First-principles data

BiAt [C2/m], Te_Bi (5-fold site), 1 out of 12
functional: HSE06+D3(BJ)
cell spin magnetic moment: 1 μB
largest atomic spin magnetic moment: 0.457 μB